Crystal & System & Functional & Remark & IP − IP_bare (each from the bulk valence band edge and averaged over both faces) [eV] \\
\hline
isolated slab with 8 metal-atom layers built from bulk ferroelectric Pca21 ZrO2 in the (101) orientation & c as the polar axis, uptake of 2 H2O per surface in a 37 Å² cell & one-shot HSE06 on r2SCAN+rVV10 orbitals and geometries & not checked against measurements; it may have no barrier to the lower form; sensitive to the arrangement of H; only metastable & -0.84 \\
slab model of the monoclinic Hf0.5Zr0.5O2 (100) surface (P21/c, free-standing, 6 cation layers) & hafnium and zirconium occupying alternate planes, 1 HF added to each face of the 27 Å² cell & one-shot HSE06 on r2SCAN+rVV10 orbitals and geometries & not checked against measurements; sensitive to the arrangement of H & 0.46 \\
slab model of the tetragonal HfO2 (110) surface (P42/nmc, free-standing, 6 cation layers) & Miller indices referred to a 3.6 × 3.6 × 5.2 Å cell, NH substituted for O, 2 per 26 Å² surface cell on each side & one-shot HSE06 on r2SCAN+rVV10 orbitals and geometries & not checked against measurements; it may have no barrier to the lower form; the bare film was held to its symmetry; sensitive to the arrangement of H; only metastable & -1.75 \\
a free-standing (101) film of 6 cation layers cut from rutile (P42/mnm) TiO2 & 2×1 cell, with 5 HF taken up on each face per 50 Å² cell & one-shot HSE06 on r2SCAN+rVV10 orbitals and geometries & not checked against measurements; some molecules are loosely bound and turn easily; sensitive to the arrangement of H & 0.72 \\
(100) slab in vacuum with 6 cation layers cleaved from bulk θ-Al2O3 (space group C2/m) & indexed on a 11.8 × 2.9 × 5.6 Å cell, 2×1 cell, with 2 × (O replaced by NH) on each face per 33 Å² cell & one-shot HSE06 on r2SCAN+rVV10 orbitals and geometries & not checked against measurements; sensitive to the arrangement of H & -1.23 \\